Calculated properties

According to rev-vdW-DF2, the band of the bend of OH bonded to Hf and Si (mixed with the Si-O stretch of O bonded to Hf and Si; one mode per cell) at the reacting site before the step O-HfCl(OH)2* + H2O → O-Hf(OH)3* + HCl (earlier: HfCl4 binds at O-H and loses Cl as HCl, then H2O replaces the grafted group's Cl with OH, releasing HCl (twice)) on (101) surface of α-cristobalite SiO2 with 4.9 Q³ silanols/nm² (1.6 nm² surface cell) (remark: such values missed their lab check in r2SCAN+rVV10) has a harmonic frequency ω of 981 cm^-1.